Calculated properties

[GGA-PBEsol] ScInMnSe3 [Cmcm], (110) surface, 3.7 Å film (remark: not the ground state): work function = 4.35 eV
[GGA-PBEsol] V4Ru4Ni5 [I4/m], (100) surface, 9.2 Å film: work function = 4.34 eV
[HSE] (010) Lu3Ru2Ge3 surface [Cmcm], film thickness 10.5 Å: work function = 3.21 eV
[r²SCAN] (001) Hf8Al surface [I4/mmm], film thickness 8.5 Å: work function = 3.92 eV
[r²SCAN] (100) Nb4Pt surface [Fmmm], film thickness 5.2 Å: work function = 3.89 eV
[GAM] (101) Hf3Si2 surface [P4/mbm], film thickness 4.8 Å: work function = 3.65 eV
[HSEsol] (10-10) Pd2Bi surface [P-62m], film thickness 13.3 Å: work function = 4.50 eV
[GGA-PBEsol] Ti2Pd3 [Cmcm], (100) surface, 7.0 Å film: work function = 4.87 eV